{"compound": "OH adsorbed on the clean Cu(111) surface", "system": "coverage 1.14 per nm², intact", "method": "vdW-DF2", "remark": "the same calculation in r2SCAN+rVV10 missed its lab check", "E_ads (negative for stable adsorption) [eV]": -2.90}
{"compound": "GaCl3 adsorbed on the hydroxylated α-Al2O3 (0001) surface (15.3 bridging OH nm⁻²)", "system": "coverage 0.73 per nm², intact", "method": "ωB97M-V//r2SCAN+rVV10", "remark": "not checked against measurements; counts from the monomer, though the vapour can be largely dimers", "E_ads (negative for stable adsorption) [eV]": -2.14}
{"compound": "N(CH3)3* on Al/Co-terminated CoAl(110)", "method": "r2SCAN+rVV10//rev-vdW-DF2", "remark": "the same calculation in rev-vdW-DF2 missed its lab check; the slab's lower magnetic state isn't used", "adsorption energy (negative values indicate binding) [eV]": -0.97, "ΔE_form with CH4, NH3 and H2 gases as the energy reference [eV]": 1.99}
{"compound": "H2S adsorbate on clean α-quartz SiO2(0001), siloxane-terminated", "system": "coverage 0.70 per nm², intact", "method": "RPBE-D3//r2SCAN+rVV10", "remark": "not checked against measurements", "E_ads (negative for stable adsorption) [eV]": -0.21}
{"compound": "HCl on Al/Sc-terminated Al3Sc(111) with 8.6 preadsorbed Cl atoms/nm²", "system": "1.16 nm² cell", "method": "r2SCAN+rVV10//rev-vdW-DF2", "remark": "the same calculation in rev-vdW-DF2 missed its lab check on clean surfaces", "adsorption energy (negative values indicate binding) [eV]": -0.22}
{"compound": "XeF2 adsorbed on β-Si3N4(0001) with 6.0 OH and 6.0 NH per nm²", "system": "coverage 0.67 per nm², intact", "method": "ωB97M-V//r2SCAN+rVV10", "remark": "not checked against measurements; the surface is metastable, as it has a lower form; at best metastable, as a reacted form is lower in r2SCAN+rVV10", "E_ads (negative for stable adsorption) [eV]": -0.49}
{"compound": "HN(CH3)2 adsorbed on Si-terminated NiSi2(111)", "method": "rev-vdW-DF2", "remark": "this method missed its lab check", "adsorption energy (negative values indicate binding) [eV]": -1.17, "ΔE_form with CH4, NH3 and H2 gases as the energy reference [eV]": 0.72}
{"compound": "adsorbed SiCl4 on Si–Ti-terminated C54-TiSi2(131) (lattice constants ordered a < b < c)", "method": "RPBE//rev-vdW-DF2", "remark": "the same calculation in rev-vdW-DF2 missed its lab check", "adsorption energy (negative values indicate binding) [eV]": 0.18, "ΔE_form with HCl, SiH4 and H2 gases as the energy reference [eV]": -2.57}
{"compound": "SiCl3CH3 adsorbed on Ni(111)", "method": "optB88-vdW//rev-vdW-DF2", "remark": "the same calculation in rev-vdW-DF2 missed its lab check", "adsorption energy (negative values indicate binding) [eV]": -0.61, "E_f (vs. CH4(g), SiH4(g), HCl(g), H2(g)) [eV]": -3.06}
{"compound": "MeOH adsorbed on bare Ru(0001)", "system": "coverage 0.99 per nm², intact", "method": "r2SCAN+rVV10", "remark": "this method missed its lab check", "E_ads (negative for stable adsorption) [eV]": -0.91}
{"compound": "PH3 adsorbed on a bare NiSi(010) slab, Pnma convention with the shortest lattice constant along b", "system": "coverage 0.89 per nm², intact", "method": "r2SCAN+rVV10 in VASP", "remark": "not checked against measurements; the thin slab distorts; the surface is metastable, as it has a lower form; at best metastable, as a reacted form is lower in r2SCAN+rVV10", "E_ads (negative for stable adsorption) [eV]": -1.29}
{"compound": "NF3 on hydroxylated m-HfO2(-111) (2.3 terminal OH, 2.3 bridging OH, 2.3 H2O per nm²)", "system": "coverage 0.76 per nm², intact", "method": "rev-vdW-DF2//r2SCAN+rVV10", "remark": "not checked against measurements; at best metastable, as a reacted form is lower in r2SCAN+rVV10", "E_ads (negative for stable adsorption) [eV]": -0.28}